First-principles data

formula, system, method, lowest optical phonon at the zone centre (negative if imaginary) [cm⁻¹], mean electronic relative permittivity, measured
cubic strontium titanate, -4.5% biaxial strain in the (001) plane, DFT-PBE, -253.6, 6.202, unstrained SrTiO3 (Pm-3m): electronic permittivity 6.1 (from refractive index squared)